Q: What does r²SCAN+rVV10//rev-vdW-DF2 give for the reaction MoH2Cp2* + H* → MoH2(Cp)* + CpH* on Mo(111) (remark: this method puts whole depositions too far uphill; an adsorbate's ring lies on the surface, and has nearly left its metal)?
A: The reaction energy for separately adsorbed reactants and products is 0.19 eV.

Task: estimate the RPBE//rev-vdW-DF2 result for the reaction CCCH2CH2CH(O)CO* → CCCH2CH2CHO* + CO* on Ir(100) (remark: not checked against measurements).
Answer: reaction energy for separately adsorbed reactants and products -1.18 eV